Calculated properties

According to r²SCAN+U+rVV10, FMnO3Sr2 (space group No. 129) has a magnetic moment per atom of 0.00 Bohr magnetons per atom.
At the r²SCAN+D4 level, P2PoRa2S5 (space group No. 1) shows a magnetic moment per atom of 0.00 Bohr magnetons per atom.